DFT results

Nb2CSb2 (R-3m) / HSE / calculated band gap with SOC: 0.00 eV
TaPd2Au6 (C2/m, no. 12) / r²SCAN / calculated band gap with SOC: 0.00 eV
NiTeS (P3m1, no. 156) / HSE / calculated band gap with SOC: 0.00 eV
CaAu4Zn9 (I4/mcm) / r²SCAN / calculated band gap with SOC: 0.00 eV
CsMnUTe3 (Cmcm, no. 63) / r²SCAN+rVV10 / calculated band gap with SOC: 0.00 eV
LaY3Bi4 (Cmmm, no. 65) / r²SCAN+rVV10 / calculated band gap with SOC: 0.00 eV
Sc4Pt2In5 (P2/m) / r²SCAN / calculated band gap with SOC: 0.00 eV
CaAu4Al8Si (P4mm, no. 99) / r²SCAN / calculated band gap with SOC: 0.00 eV